Simulation summary

- Ba1 Cu2 La1 O4 (No. 51): HSE calculated Eg^dir 1.89 eV, D_calc 6.40 g/cc, E_compound − E_competing phases 152 meV/atom
- Ba2NiPdO5 (P-1): r²SCAN+U D_calc 6.21 g/cc, E_compound − E_competing phases 46 meV/atom
- LaYIrO5 (C2/m): r²SCAN calculated energy band gap 0.48 eV
- Al1 Fe1 Si1 (No. 129): r²SCAN D_calc 4.59 g/cc, E_compound − E_competing phases 44 meV/atom, E_coh 4.54 eV atom⁻¹, electronic density of states at the Fermi level N(EF) 0.45 per eV per atom
- Al1 N5 Ni2 Zr2 (No. 6): r²SCAN average volume per atom 13.2 Å^3/atom
- La2 Sb4 Sr3 (No. 92): r²SCAN E_form -1.33 eV atom⁻¹
- Mn1 O5 Sc1 Ti1 (No. 19): r²SCAN+U E_form -3.10 eV atom⁻¹
- Mg3 O5 V2 (No. 12): LDA+U, by the generalised Bloch theorem spin-spiral period from the generalized Bloch theorem 7 Å
- Cu4Mn3FeIn8O20 (P-6m2): r²SCAN+U stabilisation energy of spiral magnetic order with respect to the lowest-energy collinear order 11.2 meV per magnetic atom, pitch length of the magnetic spiral 10 Å, angular deviation δθ from collinearity for the nearest twisted spin pair in the magnetic spiral 60 degrees, turn angle per unit length of the magnetic spiral 358 ° per nm
- Rh2BeAl (P4/mmm): r²SCAN E_form -0.94 eV atom⁻¹
- FeRu(BO3)2 (R-3): PBEsol+U optical dielectric constant 5.92, lowest zone-center optical phonon frequency 226 cm⁻¹, highest zone-centre phonon wavenumber with the longitudinal-optical (LO) correction 1324 cm⁻¹
- C2 Fe2 Ga1 Ti1 (No. 194): r²SCAN average volume per atom 10.5 Å^3/atom
- Na2Sn3S4 (R-3m): r²SCAN+rVV10 D_calc 4.15 g/cc, E_compound − E_competing phases 283 meV/atom, E_coh 3.31 eV atom⁻¹, electronic density of states at the Fermi level N(EF) 0.01 per eV per atom
- BaFeSbSe4 (P21/c): r²SCAN largest local moment 3.47 μ_B, saturation magnetic polarisation Js 0.00 T, E(lowest non-FM order) − E(FM) -120.2 meV per magnetic atom
- BiCr2O5 (P21/c): r²SCAN (remark: with spin-orbit coupling) E_compound − E_competing phases 32 meV/atom
- Fe4 O9 Pb1 Te1 (No. 26): r²SCAN+U calculated energy band gap 2.43 eV
- copper bismuth oxide (No. 139): HSE E_form -0.88 eV atom⁻¹
- Au4 Cl1 P1 (No. 2): r²SCAN+rVV10 E_form -0.17 eV atom⁻¹
- Pt1 Si3 (No. 204): r²SCAN average volume per atom 18.2 Å^3/atom
- Fe3 H2 N3 (No. 1): r²SCAN E_form -0.07 eV atom⁻¹
- Hf2 Mn6 Si1 Ti2 V1 (No. 164): r²SCAN largest local moment 2.50 μ_B, saturation magnetic polarisation Js 0.55 T, magnitude of the spin polarisation of the Fermi-level density of states 3 %
- Mg5 O3 (No. 160): r²SCAN E_form -2.18 eV atom⁻¹
- trititanium pentoxide (No. 15): r²SCAN+U E(lowest non-FM order) − E(FM) -8.5 meV per magnetic atom
- Al4 B14 Ni3 Tc7 V7(111) (No. 38), no spin: r²SCAN surface energy 2.47 J/m2